Simulation summary

hcp Al | BEEF-vdW | ρ_0λ within the basal plane: 4.992 10⁻¹⁶ Ω m² | ρ_0λ along c: 4.448 10⁻¹⁶ Ω m²
GaMo2Ta (space group #123) | r²SCAN | ρ_0λ within the basal plane: 18.27 10⁻¹⁶ Ω m² | ρ_0λ along c: 7.003 10⁻¹⁶ Ω m²
NiSc3Zn2 (space group #123) | PBEsol | ρ_0λ within the basal plane: 9.990 10⁻¹⁶ Ω m² | ρ_0λ along c: 12.08 10⁻¹⁶ Ω m² | ν_VRH: 0.300 | v_L (polycrystal): 5.349 km/s | aggregate shear-wave velocity V_S: 2.858 km/s | elastic Debye temperature θ_D: 369.6 K
BaGePdSi2 (space group #107) | PBEsol | ρ_0λ within the basal plane: 14.04 10⁻¹⁶ Ω m² | ρ_0λ along c: 25.57 10⁻¹⁶ Ω m² | ν_VRH: 0.262 | v_L (polycrystal): 4.911 km/s | aggregate shear-wave velocity V_S: 2.790 km/s | elastic Debye temperature θ_D: 340.6 K
Ag3LaNi2 (space group #191) | PBEsol | ρ_0λ within the basal plane: 24.80 10⁻¹⁶ Ω m² | ρ_0λ along c: 17.05 10⁻¹⁶ Ω m² | ν_VRH: 0.316 | v_L (polycrystal): 4.453 km/s | aggregate shear-wave velocity V_S: 2.310 km/s | elastic Debye temperature θ_D: 296.1 K
Sc2TeS (space group R-3m) | PBEsol | ρ_0λ within the basal plane: 24.76 10⁻¹⁶ Ω m² | ν_VRH: 0.270 | v_L (polycrystal): 5.463 km/s | aggregate shear-wave velocity V_S: 3.068 km/s | elastic Debye temperature θ_D: 371.6 K
CGaV2 (space group #160) | r²SCAN | ρ_0λ within the basal plane: 9.173 10⁻¹⁶ Ω m² | ρ_0λ along c: 35.90 10⁻¹⁶ Ω m²
face-centered cubic Au, -3% (111) biaxial strain | PBEsol | ρ_0λ within the basal plane: 8.131 10⁻¹⁶ Ω m² | ρ_0λ along c: 8.534 10⁻¹⁶ Ω m² | average in-plane normal stress (+ tensile, − compressive): -8.083 GPa